r²SCAN + SOC predicts that electrons in the conduction band of TiZnTeO6 (No. 163) has a maximum PF/τ at 300 K of 8.1 ×10¹⁰ W/(m K² s), a maximum PF/τ at 600 K of 19 ×10¹⁰ W/(m K² s) and a maximum PF/τ at 900 K of 24 ×10¹⁰ W/(m K² s).
HSE06 + SOC gives holes in ilmenite-type TiSnO3 (R-3) a maximum PF/τ at 300 K of 2.7 ×10¹⁰ W/(m K² s), a maximum PF/τ at 600 K of 7.5 ×10¹⁰ W/(m K² s) and a maximum PF/τ at 900 K of 13 ×10¹⁰ W/(m K² s).